| Compound | Case | Functional | Remark | Result |
|---|---|---|---|---|
| amorphous-phase InGaZnO4 | Ga atom (bonded to 4 O at 1.80 to 1.88 Å) (the highest in coupling of 3 such), defect-free, quenched sample 3 | r²SCAN with semicore states | such values missed their lab check; a learned potential made the glass | ⁷¹Ga C_Q 22.6 MHz |
| a-Ga-Zn-O (cation ratio Ga:Zn = 2:1) | Ga atom (bonded to 4 O at 1.80 to 2.00 Å), defect-free, quenched sample 2 | HSE06 on r²SCAN geometries | such values missed their lab check; a learned potential made the glass | ⁷¹Ga C_Q 24.1 MHz |
| amorphous In-Ga oxide (In:Ga = 1:2) | Ga atom (bonded to 5 O at 1.88 to 2.08 Å), defect-free, quenched sample 2 | HSE06 on r²SCAN geometries | such values missed their lab check; a learned potential made the glass | ⁷¹Ga C_Q -14.7 MHz |
| amorphous In-Ga-Zn-O (In:Ga:Zn = 1:4:1) | Ga atom (bonded to 6 O; to 5 O without the defect; 3.71 Å from the defect) at an O vacancy (charge +2; the missing O was bonded to 1 In and 2 Ga; nearest metals Ga at 2.1 Å, Ga at 2.3 Å, Ga at 2.5 Å, In at 2.9 Å and Ga at 2.9 Å) | HSE06 on r²SCAN geometries | such values missed their lab check; a learned potential made the glass | ⁷¹Ga C_Q -20.8 MHz |
| amorphous In-Ga-Zn-O (In:Ga:Zn = 1:2:1) | Ga atom (bonded to 4 O; 1.99 Å from the defect) at an O vacancy (charge +2; the missing O was bonded to 2 In and 1 Ga; nearest metals Ga at 2.0 Å, In at 2.0 Å, In at 2.9 Å, In at 3.4 Å and Ga at 3.5 Å) | LAK on r²SCAN geometries | such values missed their lab check; a learned potential made the glass; includes a lasting rearrangement of the glass | ⁷¹Ga C_Q -7.2 MHz |
| amorphous-phase Ga2O3 | Ga atom (bonded to 6 O; to 5 O without the defect; 3.87 Å from the defect) at an O vacancy holding one H (charge +1; as H on metal; the missing O was bonded to 3 Ga; nearest metals Ga at 1.7 Å, Ga at 2.0 Å, Ga at 2.0 Å, Ga at 2.9 Å and Ga at 3.1 Å) | LAK on r²SCAN geometries | such values missed their lab check; a learned potential made the glass | ⁷¹Ga C_Q 26.9 MHz |
| a-Ga-Zn-O (cation ratio Ga:Zn = 1:2) | Ga atom (bonded to 4 O; 3.83 Å from the defect) at an O vacancy holding two H (charge +2; as one H on metal and a hydroxyl; the missing O was bonded to 2 Ga and 1 Zn; nearest metals Ga at 1.8 Å, Ga at 1.9 Å, Zn at 2.3 Å, Zn at 2.7 Å and Zn at 3.6 Å) | r2SCAN | such values missed their lab check; a learned potential made the glass | ⁷¹Ga C_Q 9.4 MHz; η (EFG) 0.68 |
| a-In-Ga-O (cation ratio In:Ga = 1:5) | Ga atom (bonded to 4 O; 3.66 Å from the defect) at an O vacancy holding one H (charge -1; as H on metal; the missing O was bonded to 3 Ga; nearest metals Ga at 1.8 Å, Ga at 1.9 Å, Ga at 2.2 Å, Ga at 3.3 Å and Ga at 3.9 Å) | LAK on r²SCAN geometries | such values missed their lab check; a learned potential made the glass; metals trap two of the electrons, and in HSE06 such forms are almost never as stable as charge +1; the sign means little, as η is near 1 | ⁷¹Ga C_Q 14.0 MHz |